amorphous phase of InGaZnO4 (3 K/ps quench), In atom (bonded to 6 O; 3.42 Å from the defect) at interstitial H (charge -1; as H on metal; nearest metals Zn at 1.8 Å, In at 2.0 Å, Zn at 2.1 Å, Ga at 3.1 Å and Ga at 3.4 Å) | r2SCAN (remark: such values missed their lab check, which had only other elements; a learned potential made the glass; usually not the lowest form at this charge; includes a lasting rearrangement of the glass) | nuclear quadrupole interaction constant C_Q(¹¹⁵In): 102 MHz | quadrupole asymmetry parameter η: 0.86